First-principles data

Within PET-MAD-S 1.6 (machine-learned potential), tetragonal IrSr2N2 [I4/mmm, no. 139] is found to have a frequency of the lowest Γ-point optical mode (negative values denote imaginary frequencies) of 105.4 cm⁻¹.